Calculated properties

An O atom (bonded to 1 C at 1.42 Å and 1 Si at 1.68 Å with an angle of 116°; 1.4 Å from the defect's centre; 0.4 Å into the amorphous SiO2 from the interface) at a Si vacancy (charge +1; spin moment 1 μB; 0.7 Å into the 4H-SiC from the interface) in a stack of SiO2/4H-SiC(11-20) was studied in DFT-HSE06 (remark: one small model of the interface; includes a wider rearrangement of the stack; atoms move off their sites), where its ground-state intrinsic atomic orbital charge q_IAO of O equals -0.62 e.
a shorted capacitor of wurtzite AlN (0001) between Ti-ended TiN(111) electrodes (8 cation planes thick, rock-salt TiN strained to fit the film, abrupt single-domain model, with 1/3 N removed for each outermost cation at its top interface, polarized toward the top interface) was studied in LDA on r2SCAN+rVV10 geometries (remark: not checked against measurements; sensitive to spin; sensitive to spin in the reference capacitor), where its n-type Schottky barrier shift at the top interface with respect to the stoichiometric case equals -0.61 eV.
Within rev-vdW-DF2, the band of the antisymmetric deformation of CH3 bonded to Al (2 modes per cell) at the reacting site before the step AlMe2* → AlMe* + Me* (earlier: AlMe3 monomer dissociates at its bond to Me) on pristine Ru(0001) (computational cell 1.0 nm² in area) (remark: not checked against measurements; one Me had left the Al atom beforehand, which the equation doesn't show; other bonds also changed, which the equation doesn't show) is found to have an infrared band strength per cell for out-of-plane polarisation of 0.0 km/mol.
BaTiO3 in the perovskite structure with 6 Y and 6 Al substituting for Ba and Ti, respectively, per 8 f.u. (single special quasirandom structure, fully relaxed (zero stress), SG Cc) was studied in HSE06 on r2SCAN+rVV10 geometries (remark: not checked against measurements), where its calculated energy gap equals 4.45 eV.
the surface reaction CH3(ads) + O(ads) → CH2(ads) + OH(ads) on Ir(100) was studied in optB88-vdW//rev-vdW-DF2 (remark: the same calculation in rev-vdW-DF2 missed its lab check; a lower minimum lies just before the saddle), where its activation energy relative to the separately adsorbed reactants equals 0.83 eV.
Within r2SCAN ΔSCF, a vanadium substitutional on Ti in rutile titanium dioxide (space group P42/mnm) (charge +1, atom: O with 1 V at 1.76 Å and 2 Ti at 2.08 to 2.13 Å, 1.8 Å from the defect) (remark: such values missed their lab check) is found to have an O 1s core-electron binding energy shift (ΔCEBE) relative to the pristine lattice of 0.35 eV, an initial-state O 1s binding-energy shift with respect to the pristine crystal of 0.58 eV and a final-state contribution to the O 1s core-level shift relative to the perfect crystal of -0.23 eV.
a near-interfacial O vacancy in the Al2O3/In0.5Ga0.5As(001) heterostructure (As-terminated substrate) (a-Al2O3 region, 1.8 Å from interface 1 (top face of As-terminated In0.5Ga0.5As(001) facing Al2O3)) was studied in HISS (remark: one site in one model; one charge is only metastable; the glass itself may hold the carrier; the same calculation in HSE06 missed its lab check), where its (0/-1) charge transition level above the VBM of In0.5Ga0.5As equals 1.46 eV, its (0/-2) charge transition level above the VBM of In0.5Ga0.5As equals 1.27 eV and its (-1/-2) charge transition level above the VBM of In0.5Ga0.5As equals 1.07 eV.
A C atom (in C2H5O; bonded to 3 H and C) of reacted EtOH (split into C2H5O (on Zr) and H (on O)) on clean monoclinic ZrO2(001) slab (adsorbed at an areal density of 0.93/nm²) was studied in r2SCAN ΔSCF on r2SCAN+rVV10 geometries (remark: not checked against measurements; the surface is metastable, as it has a lower form; other products may be lower), where its core-level shift of C 1s with respect to the C bonded to 3 H and C in gaseous ethanol equals -0.68 eV, its initial-state part of the C 1s shift (relative to C bonded to 3 H and C in gaseous EtOH) equals 0.58 eV and its final-state (screening) part of the C 1s shift (relative to C bonded to 3 H and C in gaseous EtOH) equals -1.26 eV.
Within ωB97M-V/C-PCM//B3LYP-D4, the aqueous cleavage of the Si-O bond of SiF-O at a corner of the prism Si6O9, on the edge between its two triangles, whose other corners bear H (a cluster model of SiO2) by OH⁻ (microsolvated by 3 extra waters, 1 mol/L etchant, associative route) (remark: this method missed its lab check; the change with temperature is unreliable) is found to have a per-bond log10 TST rate (rate in s⁻¹) for 1 M etchant at T = 80 °C of 4.2.
the reaction Mo(PF3)6(g) + 2 SiH3CH3(g) → MoSi2(s) + 6 PF3(g) + 2 H2(g) + 2 CH4(g) was studied in rev-vdW-DF2 (remark: this method missed its lab check, putting depositions too far uphill), where its Gibbs free energy change at 200 °C for gaseous reactants and products each at 1 bar equals -4.50 eV, its Gibbs free energy change at 300 °C for gaseous reactants and products each at 1 bar equals -5.51 eV and its Gibbs free energy change at 400 °C for gaseous reactants and products each at 1 bar equals -6.50 eV.
V_Si near the SiO2/Si0.75Ge0.25(110) interface (Si0.75Ge0.25 pseudomorphic to Si) (z = 0.8 Å into Si0.75Ge0.25, with z = 0 at interface 1, site surrounded by 1 O and 3 Si nearest neighbours) was studied in TASK (remark: one site in one model; includes a wider rearrangement of the stack; a charge may be bound only by the small cell; the same calculation in HSE06 missed its lab check), where its (0/-1) charge transition level above the VBM of Si0.75Ge0.25 equals 0.27 eV.
Within LAK ΔSCF on r2SCAN geometries, an O atom (neighbours Ga at 1.84 Å (which has 4 O), Zn at 1.93 Å (4 O), Zn at 2.04 Å (4 O); 2.97 Å from the defect) at an O vacancy holding one H (charge -1; as H on metal; the missing O was bonded to 1 Ga and 3 Zn; nearest metals Zn at 1.6 Å, Zn at 1.8 Å, Ga at 1.9 Å, Zn at 2.0 Å and In at 3.4 Å) in non-crystalline InGaZnO4 (remark: not checked against measurements; a learned potential made the glass; metals trap two of the electrons, and in HSE06 such forms are almost never as stable as charge +1; without the cell's charged background, about 0.2 eV higher per unit of positive charge) is found to have a ΔEB(O 1s) with respect to the pristine-film O average of -0.29 eV.